1. Si dangling bond (backed by three C) with added NH2 near the interface of nitrided SiO2 on the polar faces of 4H-SiC, nitrided SiO2/4H-SiC interface 1 (Si face, (0001)), 0.7 Å into the 4H-SiC: HSE06 (remark: one site in one model; the site was built around H, so may be tight; a lower structure may be missing; the passivant also bonds to other atoms; its rebonding leaves an atom further out short of a bond; its depth differs with its charge; not checked against measurements) binding energy (positive if bound) relative to a free NH2 radical (charge +1 before and after) 0.38 eV